First-principles data

monoclinic HfO₂ (space group P2₁/c), vacant O site paired with W substituting for Hf, charge +1, spin 1/2, on the O site with 4 Hf at a mean 2.20 Å, about C1 symmetry, nucleus: Hf with 7 O at 2.04 to 2.23 Å, 3.38 Å from the atom with the most spin
functional: PBEsol on HSE06 geometries
remark: hardly checked against measurements for such a metal; the isotropic part lacks core polarization
¹⁷⁷Hf isotropic hyperfine parameter a_iso: 28.1 MHz
dipolar ¹⁷⁷Hf hyperfine coupling constant T (A∥ = a_iso + 2T): 0.74 MHz